Computed values

transition-state theory on RPBE with r2SCAN+rVV10's prefactor predicts that an isolated Ag adatom on Mo(110) (remark: the same calculation in r2SCAN+rVV10 missed its lab check on barriers) has a single-path hopping rate in the most favorable direction at 25 °C of 3.2e+09 s⁻¹, a single-path hopping rate in the most favorable direction at 100 °C of 9.3e+09 s⁻¹ and a single-path hopping rate in the most favorable direction at 250 °C of 3.1e+10 s⁻¹.
transition-state theory on optB88-vdW//r2SCAN+rVV10 gives the reaction [C6H6N]* + WCl5 → Cl* + [C6H6N]WCl4 at a full inhibitor layer of aniline (bound by aniline → C6H6N* + ½ H2; 4.5 per nm²) on TiN(100) (clean surface) (lateral cell area 1.78 nm², under 10 Pa of gas) (remark: not checked against measurements; in the adsorbed product the ligand only bridges to the surface; the separated products may be too high; with estimated vibrations) a kB T² d ln k_des/dT for the gaseous product at 400 °C of 1.23 eV and a log10 of the rate coefficient for desorption of the gaseous product in s⁻¹ at 400 °C of 10.6.
r²SCAN predicts that an O atom (bonded to 1 In, 1 Ga and 1 Zn; to 1 In, 1 Ga and 2 Zn without the defect; 2.65 Å from the defect) at interstitial H (charge -1; as a hydroxyl; nearest metals Zn at 2.6 Å, Ga at 2.7 Å, In at 2.7 Å, Zn at 2.8 Å and Ga at 2.8 Å) in amorphous InGaZnO4 (remark: not checked against measurements; a learned potential made the glass; metals trap two of the electrons, and in HSE06 such forms are almost never as stable as charge +1; without the cell's charged background, about 0.2 eV higher per unit of positive charge; with the core hole its sign may differ) has an O 1s binding energy shift in the initial-state approximation, relative to the O mean in the pristine film of -0.41 eV and an initial-state chemical shift of the O 1s XPS binding energy from the same atom's defect-free value of -0.35 eV.
r2SCAN+rVV10 gives an MFM capacitor at 0 V (ferroelectric: tetragonal P4mm BaTiO3 (001), both electrodes: Pt (001)) (16 cation planes thick, ending in TiO2 below and BaO above, fcc Pt strained to fit the film, abrupt single-domain model, polarized toward the top interface, at the interface that the polarization points away from) (remark: not checked against measurements) a height of the first electrode layer above the film's outermost cations of 2.18 Å, an electrode rumpling (first atomic layer) of 0.00 Å, a net charge of the nearer electrode half by Bader partitioning, normalised to interface area of 0.49 e/nm², an average net charge on the film's outermost oxygen atoms from Bader analysis of -1.14 e and a maximum vertical offset Δz of the film's O from its outermost cations (positive toward the electrode) of 0.07 Å.
r2SCAN+rVV10 gives a C atom (in C5H8O2; bonded to O and 2 C, and to C of the surface) of reacted acetylacetone (enol) (turned into C6H11O2 (with CH3 from the slab, on Si)) on α-cristobalite SiO2(101) with 4.9 Si-CH3 per nm² (coverage 0.61 per nm²) (remark: other products may be lower) a C-O bond distance of 1.48 Å, a d_min(C–C) of 1.50 Å, a C-C bond length (max) of 1.52 Å, a C–C bond length to the surface of 1.53 Å and a vertical offset Δz from the highest non-H atom of the pre-adsorption surface of 0.8 Å.
PBE0-D3(BJ)/SMD//B3LYP-D4 gives the oxidation of the Ge–Si bond in Ge(SiH3)(OH)2-SiH3 (a cluster model of SiGe) by aqueous H2O2 in the presence of H3O⁺ (nonconcerted oxidation, 3 additional explicit H₂O, 1 M preformed etchant complex) (remark: this method missed its lab check; the change with temperature is unreliable; ωB97M-V's barriers for Ge and SiGe are far above those from measured etch rates) a base-10 logarithm of the per-bond Eyring rate in s⁻¹ at 80 °C and a pre-associated etchant concentration of 1 mol L⁻¹ of -1.1.
harmonic transition-state theory on rev-vdW-DF2 gives the reaction Ni(CH2CHCH2)* → Ni(CH2CHCH)* + H* on Si-terminated NiSi2(111) (remark: this method missed its lab check on barriers; the barrier may be too low, as DFT didn't follow the whole path) a decadic logarithm of the forward rate coefficient in s⁻¹ at 200 °C of -5.7, a decadic logarithm of the forward rate coefficient in s⁻¹ at 300 °C of -2.4, a decadic logarithm of the forward rate coefficient in s⁻¹ at 400 °C of -0.1 and a log₁₀(k_−1/s⁻¹), reverse step, per site with θ = 1 for each reacting adsorbate, T = 300 °C of 4.9.
ωB97M-V//r2SCAN+rVV10 gives the reaction Al(acac)* + F* + Sn(acac)2(g) → Al(acac)2* + SnF(acac)(g) at a top Al atom (originally bonded to 5 F) on amorphous AlF3 (periodic surface cell, 1.39 nm² in area) (remark: not checked against measurements; crowded by its periodic images; one site of one small amorphous model) a reaction energy for uptake of the ligand of -0.86 eV.
HSE gives the complex formed by a carbon interstitial defect and an indium substitutional in diamond cubic silicon in Fd-3m (charge 0, spin 1/2, about Cs symmetry, nucleus: Si with 4 Si at 2.33 to 2.36 Å, 3.41 Å from the atom with the most spin, mean of 2 alike) (remark: sensitive to the k-mesh; the isotropic part lacks core polarization) a ²⁹Si principal hyperfine coupling constant (smallest in magnitude) of -20.9 MHz, a ²⁹Si principal hyperfine coupling constant (intermediate in magnitude) of -21.4 MHz and a ²⁹Si principal hyperfine coupling constant of largest magnitude of -37.2 MHz.
GGA-PBEsol predicts that a 2-atom molybdenum cluster supported on bare β-Si3N4(0001) (best structure from the search, no reaction with the substrate) (remark: the same calculation in r2SCAN+rVV10 missed its lab check; an atom lies within the surface; the surface is metastable, as it has a lower form) has a −E_form per atom of the adsorbed cluster, relative to isolated adatoms (positive = stable) of 0.51 eV, an energy required to detach a single atom from the cluster onto the bare surface as an isolated adatom of 1.02 eV, an energy per atom relative to the bulk metal of 0.60 eV and an average binding energy per atom of the supported cluster, free-atom reference (positive = bound) of 6.52 eV.
BEEF-vdW on rescaled rev-vdW-DF2 geometries predicts that Pt in place of one Co atom 4.1 Å below the Al/Co-terminated CoAl(110) surface (remark: the same calculation in rev-vdW-DF2 missed its lab check on pure metals) has a ΔE for host + Pt(s) → host with Pt replacing one Co + Co(s, ferromagnetic) of -0.48 eV.
ωB97M-V//ωB97X-D3(BJ) predicts that gaseous W(SiMe3)F4 (name: tetrafluoro(trimethylsilyl)tungsten) (remark: not checked against measurements) has an adiabatic EA of 2.25 eV.
r2SCAN+rVV10 gives the band of the bend of OH bonded to Hf (mixed with the bend of OH bonded to two Al; one mode per cell) at the reacting site after the step O-HfCl3* + H2O → O-HfCl2(OH)* + HCl (earlier: HfCl4 binds at O-H and loses Cl as HCl) on (0001)-oriented α-Al2O3 with a hydroxylated surface (15.3 bridging OH sites/nm²) (computational cell 1.4 nm² in area) (remark: the product may have lower forms; less sure, as it couples to atoms that were held) a weight of the assigned motion in the band of 53 %.
r2SCAN+rVV10 gives a wurtzite ZnO (10-10) slab model (space group P63mc, 6 cation layers, no substrate) (1 added O per 34 Å² on each face, bound as peroxide, 2×1 supercell) (remark: not checked against measurements) a Δd_1,2/d_bulk (cation layers counted from the surface, average of both surfaces) of -0.7 %, a Δd_2,3/d_bulk (cation layers counted from the surface, average of both surfaces) of -0.2 % and a Δd_3,4/d_bulk (cation layers counted from the surface, average of both surfaces) of 0.0 %.
RPBE on rescaled r2SCAN geometries predicts that a free-standing (111) nanofilm (thickness 0.69 nm) of TiAl (titanium aluminide) in P4/mmm (3 atomic layers thick, transport along [1-10] at 300 K, indices refer to the four-atom unit cell) (remark: not checked against measurements; functionals differ widely on its moments) has a ballistic conductance per unit width of 5.11 G₀/nm, an area-normalized ballistic conductance of 0.564 ×10¹⁵ S/m², a ballistic conductance per area normalized to the bulk value of 0.670, a fraction of bulk conductivity at the same constant scattering time of 0.423 and a percentage of ballistic conductance carried by majority-spin electrons of 41 %.
r2SCAN+rVV10 with PBEsol's Born charges and ε∞ gives perovskite (SrTiO3)_8 containing 4 Sr-site La and 4 Ti-site Ga (one special quasirandom structure, stress-free geometry, space group P1, pseudocubic a ≤ b ≤ c, mechanically clamped single domain at 0 K) (remark: this method missed its lab check; the cell is polar, so this may be a frozen ferroelectric's response; omits the quantum motion that keeps real SrTiO3 non-polar) a minimum principal static relative permittivity of 47.9, an intermediate principal value of the static permittivity tensor of 58.4 and a static relative permittivity εr (maximum principal value) of 67.1.